Computed values

compound	case	functional	remark	result
elementary step HCHO* → CH₂* + O* on O-covered Ru(0001) with 11.8 preadsorbed O atoms per nm²	slab area 1.02 × 10⁻¹⁴ cm² per cell	rev-vdW-DF2	not checked against measurements	reaction energy E_rxn, non-interacting separate adsorbates 0.04 eV
reaction of adsorbed cyclo[C(CH)CCCHCH(O)] with adsorbed O to adsorbed cyclo[C(CH)CCCCH(O)] and OH on Ir(100)	-	harmonic transition-state theory on rev-vdW-DF2	this method missed its lab check on barriers	log10(k_f/s⁻¹) at 200 °C, per site at unit coverages -1.6; log10(k_f/s⁻¹) at 300 °C, per site at unit coverages 0.9; log10(k_f/s⁻¹) at 400 °C, per site at unit coverages 2.7; log10 of the reverse rate constant in s⁻¹ at 300 °C, per site at unit coverages 4.2
sphalerite-type Al₀.₆₇Sc₀.₃₃N with Ca and Ti occupying 2.08% and 2.08% of the cation sublattice, respectively	fully relaxed, single Al₃₀Sc₁₆TiCaN₄₈ SQS	r2SCAN+rVV10	-	average volume per cation 23.60 Å³
amorphous SiO₂ bearing 1.4 free OH groups per nm²	reaction Si(OiPr)3* + iPrOH(g) → Si(OiPr)4* + H* (on O) at a top Si atom (originally bonded to 4 O), periodic surface cell, 1.45 nm² in area	ωB97M-V//r2SCAN+rVV10	not checked against measurements; a state may be metastable; another Si also takes a fifth neighbour, which the equation doesn't show; one patch of a glass that a learned potential made; the site is in a strained three-membered ring; the surface is metastable, as it has a lower form	reaction energy of the ligand's uptake -0.37 eV